Zn$_{2}$CaO$_{3}$ [I-4m2, tetragonal]; MACE-MPA-0 (machine-learned potential); bulk modulus K 96 GPa